Calculated properties

transition-state theory on rev-vdW-DF2//r2SCAN+rVV10 gives bis(ethylcyclopentadienyl)ruthenium adsorbed on a full inhibitor layer of 1,3-dimethylimidazol-2-ylidene (bound by IMe → C5H7N2* + ½ H2; 3.4 per nm²) on bare Cu(111) (1.48 nm² cell, gas at 10 Pa) (remark: not checked against measurements; with estimated vibrations) a log10 of the equilibrium site occupancy (fraction of sites) by the intact molecule at 250 °C, neglecting reactions of -9.3.
transition-state theory on ωB97M-V//r2SCAN+rVV10 predicts that TiCl4 adsorbed on a full inhibitor layer of acetic acid (bound by AcOH + NH2* → C2H3O2* + NH3; 4.3 per nm²), less one molecule per cell, on amorphous Si3N4 with 4.3 NH2 and 4.3 NH per nm² (1.16 nm² cell, gas at 10 Pa) (remark: not checked against measurements; one patch of a glass that a learned potential made; the slab has a lower form; with estimated vibrations) has a log10 of the equilibrium site occupancy (fraction of sites) by the intact molecule at 250 °C, neglecting reactions of 0.0.